Calculations on CoFeAs (F-43m, cubic) with MS-B86bl yield a calculated band gap of 0.00 eV.